* Cu2CdAl3PS5 (P-4): r²SCAN volume 19.7 Å³/atom